- O3TlV in Pbcm, #57, phosphorus incorporated on the oxygen sublattice (P_{O}) (site 3 of 3), 1 in 24: LDA (remark: doubtful: it includes the strain energy of another functional's geometry) substitution energy 4.91 eV
- BiSe4Ta in P-6m2, #187, lead incorporated on the bismuth sublattice (Pb_{Bi}), under -1.5% of biaxial strain in the (0001) plane, 1 in 4: rev-vdW-DF2 (remark: doubtful: it includes the strain energy of another functional's geometry) substitution energy 0.02 eV
- rhombohedral GeTe, indium incorporated on the germanium sublattice (In_{Ge}), under -1.5% of biaxial strain in the (0001) plane, 1 in 16: PBEsol (remark: doubtful) substitution energy -0.13 eV
- CdMg4O5 in I4/m, #87, copper incorporated on the cadmium sublattice (Cu_{Cd}), 1 in 4: PET-OMat-S (machine-learned potential) substitution energy 0.82 eV
- TiTaCN in R3m, S substituting for C, 1 in 7: SevenNet-0 (machine-learned potential) substitution energy 0.34 eV
- ζ′-Au5Sn in R32, #155, indium incorporated on the tin sublattice (In_{Sn}), 1 in 4: LDA (remark: doubtful) substitution energy -0.15 eV
- Ge3Hf3N8 in P-6, #174, bismuth incorporated on the germanium sublattice (Bi_{Ge}), 1 in 6: r²SCAN (remark: doubtful: it includes the strain energy of another functional's geometry) substitution energy 3.28 eV
- LiPSiZr in P4/nmm, #129, zinc incorporated on the lithium sublattice (Zn_{Li}), 1 in 8: LDA substitution energy 0.84 eV
- In2CTe in R3m, Bi substituting for Te, 1 in 7: PET-MAD-S 1.6 (machine-learned potential) substitution energy 1.43 eV
- HfTa2C3 in I4/mmm, Mn substituting for Hf, 1 in 5: WC (remark: doubtful: it includes the strain energy of another functional's geometry) substitution energy 3.42 eV
- TiBr3, Pb substituting for Ti in a sheet, 1 in 8: PBEsol substitution energy 1.63 eV
- O2Th in I4/mmm, #139, fluorine incorporated on the oxygen sublattice (F_{O}), under -2% of biaxial strain in the (001) plane, 1 in 16: PBEsol substitution energy 1.63 eV
- S3TeW2 in P3m1, #156, arsenic incorporated on the sulfur sublattice (As_{S}) (site 3 of 3), 1 in 12: PET-OMAD-S (machine-learned potential) (remark: doubtful: it includes the strain energy of another functional's geometry) substitution energy 1.43 eV
- GaSb, arsenic incorporated on the antimony sublattice (As_{Sb}), 1 in 16: PBE+D3(BJ) (remark: doubtful: it includes the strain energy of another functional's geometry) substitution energy -0.22 eV
- GeN4Si2 in Imma, #74, oxygen incorporated on the nitrogen sublattice (O_{N}) (next to 1 Ge and 3 Si), 1 in 16: r²SCAN substitution energy -0.44 eV
- LiS6Ti3 in P-3m1, #164, lead incorporated on the titanium sublattice (Pb_{Ti}) (site 2 of 2), 1 in 9: PBE+D3(BJ) substitution energy 4.96 eV
- AlGaN2 in P3m1, #156, indium incorporated on the gallium sublattice (In_{Ga}) (site 1 of 2), 1 in 8: PBE (remark: doubtful: it includes the strain energy of another functional's geometry) substitution energy 1.56 eV
- MoS4W in R3m, #160, phosphorus incorporated on the sulfur sublattice (P_{S}) (site 3 of 4), under +1% of biaxial strain in the (0001) plane, 1 in 16: LDA (remark: doubtful: it includes the strain energy of another functional's geometry) substitution energy 1.66 eV
- C15 Zn2Zr, yttrium incorporated on the zirconium sublattice (Y_{Zr}), 1 in 8: PBEsol substitution energy 0.13 eV
- Cd2ClP in R3m, #160, sulfur incorporated on the chlorine sublattice (S_{Cl}), under +2.4% of biaxial strain in the (0001) plane (on the ordered crystal's own axes), 1 in 7: PBEsol substitution energy 0.20 eV
- Si2TiZr in Pmn21, #31, bismuth incorporated on the silicon sublattice (Bi_{Si}) (next to 2 Si, 4 Ti and 3 Zr), 1 in 16: PBEsol (remark: doubtful: it includes the strain energy of another functional's geometry) substitution energy 2.94 eV
- AsCu4Sb in P4mm, #99, germanium incorporated on the arsenic sublattice (Ge_{As}), 1 in 4: AM05 (remark: doubtful: it includes the strain energy of another functional's geometry) substitution energy 0.03 eV
- Cr2CuSe4 in I41/amd, #141, indium incorporated on the copper sublattice (In_{Cu}), 1 in 4: SevenNet-l3i5 (machine-learned potential) substitution energy -0.47 eV
- C5Si4Sn in Cm, #8, boron incorporated on the carbon sublattice (B_{C}) (site 5 of 5), 1 in 15: PBE substitution energy 1.62 eV
- CaMg3H8 in Immm, Ga substituting for Mg (site 1 of 2), 1 in 6: WC (remark: doubtful: it includes the strain energy of another functional's geometry) substitution energy 2.07 eV
- C6GeSi5 in P3m1, #156, phosphorus incorporated on the carbon sublattice (P_{C}) (site 6 of 6), 1 in 24: PBEsol+D3(BJ) (remark: doubtful: it includes the strain energy of another functional's geometry) substitution energy 2.22 eV
- SiGe7 in P3m1, In substituting for Si, 1 in 4: vdW-DF-cx (remark: doubtful: it includes the strain energy of another functional's geometry) substitution energy 0.60 eV
- CHf2S in R-3m, #166, phosphorus incorporated on the sulfur sublattice (P_{S}), 1 in 7: PBE substitution energy 0.46 eV
- CuORb in I4/mmm, #139, silver incorporated on the copper sublattice (Ag_{Cu}), 1 in 12: PBE (remark: doubtful: it includes the strain energy of another functional's geometry) substitution energy 0.55 eV
- SiTa2 in I4/mcm, #140, arsenic incorporated on the silicon sublattice (As_{Si}), 1 in 8: SevenNet-0 (machine-learned potential) substitution energy 0.55 eV
- PtS in P42/mmc, #131, chlorine incorporated on the sulfur sublattice (Cl_{S}), 1 in 16: r²SCAN substitution energy 1.72 eV
- Al6TaTi in Cmmm, #65, molybdenum incorporated on the tantalum sublattice (Mo_{Ta}), 1 in 4: r²SCAN substitution energy -0.03 eV